## Ge(001) with a Nb overlayer
DFT (r2SCAN) results
interface energy: 0.344 J/m²

## tetragonal V8N(100)/cubic Ge(100) interface
r2SCAN+rVV10 results
shortest interfacial contact distance: 2.42 Å
interfacial dipole: -0.338 eV

## Im-3m Ta(100) on R-3m AgScO2(01-12)
r2SCAN+rVV10 results
shortest interfacial contact distance: 2.04 Å
interfacial dipole: 1.30 eV

## P4/mmm NbIr(101) on P63/mmc Tc(0001)
r2SCAN+rVV10 results
ideal work of separation (W_sep): 5.15 J/m²
shortest interfacial contact distance: 2.68 Å
work function of NbIr minus that of Tc: -0.356 eV

## P42/mnm SnO2(110) on Fmmm Cs2P3(111), fit 3
r2SCAN+rVV10 with HSE06 band edges results
hole barrier from SnO2 into Cs2P3: -2.93 eV
electron barrier from Cs2P3 into SnO2: -1.47 eV

## cubic GaSb(110)/orthorhombic LaYO3(001) interface
r2SCAN+rVV10 results
ideal work of separation (W_sep): 1.40 J/m²
shortest interfacial contact distance: 1.92 Å

## Al-terminated γ-LiAlO2-type LiAlO2(101)–Ni(111) interface
r2SCAN+rVV10 results
separation between the metal and substrate slabs: 1.62 Å

## InSe(0001) [P-6m2]/trigonal Ge2As2Te5(0001) stack
r2SCAN+rVV10 with HSE06 band edges results
hole barrier from InSe into Ge2As2Te5: -0.807 eV
electron barrier from Ge2As2Te5 into InSe: -0.158 eV

## orthorhombic NiGe(001)/monoclinic GdTaO4(001) interface, coincidence cell 2
r2SCAN+rVV10 results
remark: this method failed a lab check: work of separation
ideal work of separation (W_sep): 0.839 J/m²

## 2D heterostructure GeI2/Mo0.75W0.25Se2
r2SCAN+rVV10 with HSE06 band edges results
remark: this method failed a lab check: barrier for holes
hole barrier from Mo0.75W0.25Se2 into GeI2: 0.724 eV

## orthorhombic Ca2Ge(011)/cubic BaF2(110) stack
r2SCAN+rVV10 with HSE06 band edges results
hole barrier from Ca2Ge into BaF2: 7.47 eV
electron barrier from BaF2 into Ca2Ge: -0.670 eV

## Fd-3m TiW(110) [bcc (110)] on I41/amd HfSiO4(101)
r2SCAN+rVV10 results
remark: this method failed a lab check: work of separation
ideal work of separation (W_sep): 1.93 J/m²